Simulation summary

| crystal | case | method | remark | phonon thermal conductivity at 200 K [W/m-K] | phonon thermal conductivity at 400 K [W/m-K] | phonon thermal conductivity at 600 K [W/m-K] |
|---|---|---|---|---|---|---|
| m-ZrO2 | substitutional gallium impurity at the zirconium site (Ga_Zr), direction-averaged, q = -1, n_def = 1e20 cm⁻³, carrier-phonon scattering not included | HSE06 (partly with r2SCAN force constants) + T-matrix and Boltzmann transport | the same calculation in r2SCAN missed its lab check on dopants that give free carriers; the defect's scattering is probably a little low; the host's anharmonic force constants fit less well than usual | 14.3 | 7.37 | 5.25 |